According to SevenNet-0 (machine-learned potential), Mn4GeS8 (F-43m) has a Voigt–Reuss–Hill shear modulus of 23.56 GPa, a polycrystalline Young's modulus (Hill) of 61.14 GPa, an elastic stiffness coefficient c11 of 75.54 GPa, an elastic stiffness coefficient c12 of 37.73 GPa, an elastic stiffness coefficient c44 of 27.29 GPa and a νH of 0.298. At the SevenNet-0 (machine-learned potential) level, monoclinic Sn5Si4Ge (Cm) shows a Voigt–Reuss–Hill shear modulus of 15.83 GPa, a polycrystalline Young's modulus (Hill) of 43.22 GPa, a Γ-point frequency of the computational cell's topmost phonon branch of 448.4 cm-1, an E_mix (ref. SnGe and SnSi, both Cm) of 6.054 meV/atom, a νH of 0.365 and an empirically estimated Vickers hardness of 2.390 GPa. At the SevenNet-0 (machine-learned potential) level, Hf3PTe3 (P21/m) shows a Voigt–Reuss–Hill shear modulus of 28.37 GPa, a polycrystalline Young's modulus (Hill) of 73.45 GPa, a νH of 0.294, a polycrystalline longitudinal elastic wave velocity vl of 3.276 km s⁻¹, a vt (polycrystal) of 1.768 km s⁻¹ and a Debye temperature from elastic wave velocities of 201.4 K. At the PET-OMat-S (machine-learned potential) level, orthorhombic Y2AgSe (Cmcm) shows a Voigt–Reuss–Hill shear modulus of 30.10 GPa, a polycrystalline Young's modulus (Hill) of 78.93 GPa, a νH of 0.311, a polycrystalline longitudinal elastic wave velocity vl of 4.234 km s⁻¹, a vt (polycrystal) of 2.216 km s⁻¹ and a Debye temperature from elastic wave velocities of 253.4 K. At the r2SCAN level, cubic Ca3SnSe4 (Pm-3m) shows a Voigt–Reuss–Hill shear modulus of 32.67 GPa, a polycrystalline Young's modulus (Hill) of 81.23 GPa, a νH of 0.243, a polycrystalline longitudinal elastic wave velocity vl of 4.710 km s⁻¹, a vt (polycrystal) of 2.744 km s⁻¹ and a Debye temperature from elastic wave velocities of 303.8 K. According to PET-OMat-S (machine-learned potential), tetragonal Sc5P4Se (I4/m) has a Voigt–Reuss–Hill shear modulus of 60.90 GPa, a polycrystalline Young's modulus (Hill) of 150.2 GPa, an elastic stiffness coefficient c11 of 197.8 GPa, an elastic stiffness coefficient c12 of 49.06 GPa, an elastic stiffness coefficient c13 of 33.35 GPa and an elastic stiffness coefficient c33 of 217.3 GPa. At the MACE-MPA-0+D3(BJ) (machine-learned potential) level, cubic TiVCoAl (F-43m) shows a Voigt–Reuss–Hill shear modulus of 80.93 GPa, a polycrystalline Young's modulus (Hill) of 212.2 GPa, an elastic stiffness coefficient c11 of 280.7 GPa, an elastic stiffness coefficient c12 of 140.7 GPa, an elastic stiffness coefficient c44 of 89.15 GPa and a νH of 0.311. According to SevenNet-l3i5 (machine-learned potential), orthorhombic Ti3HfCN3 (Amm2) has a Voigt–Reuss–Hill shear modulus of 147.8 GPa, a polycrystalline Young's modulus (Hill) of 373.3 GPa and a νH of 0.263. According to MACE-MPA-0 (machine-learned potential), rhombohedral BaSrLa2CoTe2O12 (R3) has a Voigt–Reuss–Hill shear modulus of 42.24 GPa, a polycrystalline Young's modulus (Hill) of 110.5 GPa, a Γ-point frequency of the computational cell's topmost phonon branch of 662.8 cm-1, an E_mix (ref. Ba2La2CoTe2O12 and Sr2La2CoTe2O12, both R-3) of 3.055 meV/atom, a νH of 0.308 and a polycrystalline longitudinal elastic wave velocity vl of 4.894 km s⁻¹. At the PET-OMat-S+D3(BJ) (machine-learned potential) level, monoclinic As4TeS5 (Cm) shows a Voigt–Reuss–Hill shear modulus of 19.35 GPa, a polycrystalline Young's modulus (Hill) of 48.22 GPa, a Γ-point frequency of the computational cell's topmost phonon branch of 347.4 cm-1, an E_mix (ref. As2Te3 and As2S3, both C2/m) of 13.72 meV/atom and a νH of 0.246. At the SevenNet-l3i5 (machine-learned potential) level, Ta5Fe (P4/mmm) shows a Voigt–Reuss–Hill shear modulus of 30.17 GPa, a polycrystalline Young's modulus (Hill) of 86.56 GPa, an elastic stiffness coefficient c11 of 265.2 GPa, an elastic stiffness coefficient c12 of 188.2 GPa, an elastic stiffness coefficient c13 of 206.8 GPa and an elastic stiffness coefficient c33 of 250.8 GPa. According to r2SCAN, BaZnO2 (P3121) has a Voigt–Reuss–Hill shear modulus of 36.41 GPa, a polycrystalline Young's modulus (Hill) of 96.63 GPa, an elastic stiffness coefficient c11 of 139.1 GPa, an elastic stiffness coefficient c12 of 74.58 GPa, an elastic stiffness coefficient c13 of 69.14 GPa and an elastic stiffness coefficient c33 of 134.6 GPa.